crystal, space group, method, remark, electron effective mass [m₀]
Rb2AsCl5, I4mm, vdW-DF-cx, doubtful, 1.35
CdSiF₆, R3̄, DFT (r2SCAN), -, 0.60
ScYO₄, Cm, BLYP, -, 3.71
ordered ZnSe₀.₁₂₅Te₀.₈₇₅, P4̄m2, DFT (r2SCAN), -, 0.12
SrCaNH, R3m, DFT-PBEsol, -, 0.67
MgSeO4, I-4, MS0, -, 0.68
BiGaO₃, Cm, AK13, -, 0.51
Ba₂LiAgP₂, C2/m, DFT (r2SCAN), doubtful, 0.41
Fr₂AgAu₅S₄, P1̄, BEEF-vdW, -, 0.45
MgBeZnSe₃, P3m1, DFT (r2SCAN), -, 0.18
NaMg₃ZnPAs₂, Pmm2, DFT (LDA), -, 0.38
In₂Ga₂AlN₅, R3m, hybrid DFT (HSE06), -, 0.16
RbAu₃Te₂, P3̄m1, mBEEF, doubtful: it relaxed to a cell whose proportions differ from the given one's by over 8%, 0.52
Cs₂TeBr₄I₂, I4/mmm, DFT (r2SCAN), -, 0.39
Rb2LaBiTe2S2, P2/m, DFT (r2SCAN), doubtful, 0.26
CsRb3Br3I, Amm2, DFT (r2SCAN), -, 0.38
RbAg₂H₃, Immm, LMBJ, -, 0.39
TaPtAl, F-43m, EV93, -, 0.17
Ba4P2IBr, P2/m, r2SCAN+D4, doubtful, 0.47
BaCdLa₂O₅, Immm, DFT (r2SCAN), -, 0.82
half-Heusler TiPdGe, -, vdW-DF-C09, -, 1.07
K2ZnGeCl6, R3, DFT-PBEsol, -, 0.81
Sc4Se5S, Pm, DFT-PBEsol, doubtful, 0.72
ordered Sn₀.₅Si₀.₅O₂, P6₃, DFT-PBEsol, -, 0.58